DFT results

Crystal, Theory, Remark, Result
one Mo atom on free-standing monolayer 1H-MoS2 with a vacancy of one Mo and all its six S neighbours, RPBE on r2SCAN+rVV10 geometries, not checked against measurements; the empty opening is metastable; leaving the opening costs more, barrier to pass through the sheet from where it lands 0.78 eV
single W adatom on freestanding graphene with a trivacancy (V3), rev-vdW-DF2 on r2SCAN+rVV10 geometries, not checked against measurements; may not be converged; leaving the opening costs more, barrier to pass through the sheet from where it lands 0.33 eV
lone Ir atom on free-standing trigonal-prismatic (1H) monolayer MoS2 with two O replacing the stacked S pair of one column, RPBE on r2SCAN+rVV10 geometries, not checked against measurements, barrier to pass through the sheet from where it lands 3.44 eV
"one Mn atom on free-standing monolayer 1T-PtS2 with two S vacancies, one in each face and as close as they can be", r2SCAN+rVV10, not checked against measurements; the empty opening is metastable; a trap on the path costs more to leave; leaving the opening costs more, barrier to pass through the sheet from where it lands 1.01 eV
single Li adatom on freestanding graphene with a four-atom hole (one C and its three neighbours) passivated by one H per rim atom (6 rim atoms), rev-vdW-DF2 on r2SCAN+rVV10 geometries, not checked against measurements, barrier to pass through the sheet from where it lands 0.59 eV
single Cs adatom on a free-standing pristine GaS monolayer, RPBE on r2SCAN+rVV10 geometries, not checked against measurements, barrier to pass through the sheet from where it lands 5.79 eV
Zn single atom on freestanding graphene with a V_6 hole (one C6 ring removed) edged by 6 substitutional O atoms, r2SCAN+rVV10, not checked against measurements, barrier to pass through the sheet from where it lands 0.45 eV
one Zr atom on free-standing monolayer h-BN with a single B vacancy whose 3 rim atoms are replaced by O, RPBE on r2SCAN+rVV10 geometries, "not checked against measurements; a trap on the path costs more to leave; the highest hop lies on one face, not in the crossing; assumes that the spin changes freely", barrier to pass through the sheet from where it lands 0.68 eV
one Cu atom on freestanding graphene containing a 55-77 Stone-Wales defect, rev-vdW-DF2 on r2SCAN+rVV10 geometries, not checked against measurements, barrier to pass through the sheet from where it lands 4.52 eV
one Co atom on free-standing pristine monolayer 1H-MoSe2, HSE06+rVV10 on r2SCAN+rVV10 geometries, not checked against measurements, barrier to pass through the sheet from where it lands 0.61 eV
one Ti atom on free-standing graphene with a divacancy whose 4 rim atoms each carry one H, r2SCAN+rVV10, not checked against measurements; leaving the opening costs more, barrier to pass through the sheet from where it lands 0.45 eV
Au (single atom) / free-standing pristine 1L 1T-SnS2, rev-vdW-DF2 on r2SCAN+rVV10 geometries, not checked against measurements, barrier to pass through the sheet from where it lands 2.23 eV
one Ga atom on free-standing monolayer 1H-MoSe2 with one Se vacancy in the upper face, r2SCAN+rVV10, not checked against measurements; assumes that the spin changes freely, barrier to pass through the sheet from where it lands (from above) 3.73 eV; barrier to pass through the sheet from where it lands (from below) 2.99 eV
Ta (single atom) / free-standing pristine 1L 1T-TiS2, r2SCAN+rVV10, not checked against measurements; a trap on the path costs more to leave, barrier to pass through the sheet from where it lands 0.79 eV
"one Sc atom on a perfect, vacancy-free 1H-TaS2 ML sheet (freestanding)", RPBE on rev-vdW-DF2 geometries, not checked against measurements, barrier to pass through the sheet from where it lands 4.10 eV
free-standing monolayer 1H-MoS2 with three empty S columns encircling one ring and one adsorbed Li atom, rev-vdW-DF2 on r2SCAN+rVV10 geometries, not checked against measurements, barrier to pass through the sheet from where it lands 2.61 eV
single Mg adatom on a free-standing pristine GaSe monolayer, r2SCAN+rVV10, not checked against measurements; a trap on the path costs more to leave, barrier to pass through the sheet from where it lands 1.57 eV
single W atom on unsupported 1H-phase MoTe2 monolayer with one substitutional O at an upper-face Te site, r2SCAN+rVV10, not checked against measurements; the top is a crossing of two electronic states; assumes that the spin changes freely, barrier to pass through the sheet from where it lands (from above) 4.91 eV; barrier to pass through the sheet from where it lands (from below) 0.87 eV
Rh on free-standing graphene with a 21.8° tilt GB (5-7 defects), rev-vdW-DF2 on r2SCAN+rVV10 geometries, not checked against measurements, barrier to pass through the sheet from where it lands 5.01 eV
one K atom on free-standing pristine monolayer GaS, HSE06+rVV10 on r2SCAN+rVV10 geometries, not checked against measurements, barrier to pass through the sheet from where it lands 4.04 eV
"one Na atom on a perfect, vacancy-free 1H-WSe2 ML sheet (freestanding)", HSE06+rVV10 on r2SCAN+rVV10 geometries, not checked against measurements, barrier to pass through the sheet from where it lands 6.09 eV
one W atom on defective free-standing monolayer 1H-MoS2 (a single V_S in the upper face) under 6% biaxial tension, HSE06+rVV10 on r2SCAN+rVV10 geometries, not checked against measurements, barrier to pass through the sheet from where it lands (from above) 1.01 eV; barrier to pass through the sheet from where it lands (from below) 1.01 eV
one Re atom on free-standing monolayer h-BN with a divacancy, rev-vdW-DF2 on r2SCAN+rVV10 geometries, not checked against measurements; assumes that the spin changes freely; leaving the opening costs more, barrier to pass through the sheet from where it lands 1.14 eV
"Rh/1H-WS2 monolayer with one upper-face S monovacancy (one Rh atom, no substrate)", HSE06+rVV10 on r2SCAN+rVV10 geometries, not checked against measurements, barrier to pass through the sheet from where it lands (from above) 5.93 eV; barrier to pass through the sheet from where it lands (from below) 3.78 eV